Task: estimate the PET-MAD-S 1.6 (machine-learned potential) result for NbTaGe<sub>2</sub> [P4/mmm].
Answer: C44 16.49 GPa, Poisson's ratio ν<sub>H</sub> in the Hill approximation 0.341, isotropic aggregate V<sub>P</sub> 4.730 km s⁻¹, aggregate shear-wave velocity V<sub>S</sub> 2.326 km s⁻¹ and elastic Debye temperature θ<sub>D</sub> 297.8 K